{"formula": "Pb2CdSnS4 (lead cadmium tin sulfide)", "sg": "#44", "xc": "WC", "remark": "doubtful: it includes the strain energy of another functional's geometry", "ΔE relative to the P4mm configuration [meV/atom]": 2.429}
{"formula": "Tl2Ag2SeS", "sg": "#51", "xc": "HSE06 hybrid DFT", "remark": "doubtful: it includes the strain energy of another functional's geometry", "ΔE relative to the P4mm configuration [meV/atom]": 0.873}
{"formula": "Ca2AlGaN2 (calcium aluminum gallium nitride)", "sg": "#46", "xc": "GGA-PBEsol", "ΔE relative to the P4mm configuration [meV/atom]": 5.572}
{"formula": "MgTaPtAu intermetallic", "sg": "#129", "xc": "r2SCAN meta-GGA", "remark": "doubtful", "ΔE relative to the P4mm configuration [meV/atom]": 16.93}
{"formula": "Re2AlGaSi2", "sg": "P21/m", "xc": "r2SCAN meta-GGA", "ΔE relative to the P4mm configuration [meV/atom]": 4.368}